When neutral antisite As on the Zn sublattice (AsZn) in chalcopyrite ZnSiAs2 (32 atoms per supercell) is calculated with PBEsol, the average outward movement of the atoms coordinating the defect site is 0.145 Å and the maximum host-atom displacement is 0.148 Å. We ran PBE on a neutral Si vacancy defect (VSi) in rutile-type SiO2 (48 atoms per supercell) and found that its average outward movement of the atoms coordinating the defect site is 0.128 Å and its maximum host-atom displacement is 0.157 Å. We ran r²SCAN on neutral antisite Cd on the Te sublattice (CdTe) in monoclinic Cd4S2SeTe [Pm, no. 6] (32 atoms per supercell) and found that its average outward movement of the atoms coordinating the defect site is -0.023 Å and its maximum host-atom displacement is 0.759 Å. We ran r²SCAN on a neutral Ga vacancy defect (VGa) (site 4 of 5) in trigonal Al3Ga5As8 [P3m1, no. 156] (48 atoms per supercell) and found that its average outward movement of the atoms coordinating the defect site is -0.174 Å and its maximum host-atom displacement is 0.200 Å. We ran PBE on a neutral Al vacancy (site 3 of 5) in Al5PAs4 [P1] (30-atom cell) and found that its average outward movement of the atoms coordinating the defect site is 0.016 Å and its maximum host-atom displacement is 0.173 Å. When neutral antisite Zn on the Hg sublattice (ZnHg) in hexagonal ZnHgTe2 [P63mc, no. 186] (32 atoms per supercell) is calculated with r²SCAN, the average outward movement of the atoms coordinating the defect site is -0.140 Å and the maximum host-atom displacement is 0.166 Å. We ran PBEsol on neutral antisite Au on the In sublattice (AuIn) (site 3 of 5) in orthorhombic In7Au4Sb [Amm2, no. 38] (24 atoms per supercell) and found that its average outward movement of the atoms coordinating the defect site is -0.043 Å and its maximum host-atom displacement is 0.111 Å. When neutral antisite Hg on the Cd sublattice (HgCd) (next to 4 S) in trigonal HgCd2S2Se [P3m1, no. 156] (24 atoms per supercell) is calculated with PBE, the average outward movement of the atoms coordinating the defect site is 0.022 Å and the maximum host-atom displacement is 0.023 Å.